Computed values

HSE06 (partly with r2SCAN force constants) + T-matrix and Boltzmann transport predicts that Si-site Au (Au$_{\mathrm{Si}}$) in 3C-SiC (charge q = 0, 2S = 3) (remark: the same calculation in r2SCAN missed its lab check; leaves out scattering by the defect's spin or reorientation; rough, as it's largely extrapolated to long waves; from a small supercell, whose images affect the defect strongly) has a k$_L$ (300 K, defect conc. 1e21 cm⁻³) of 43.9 W/m·K.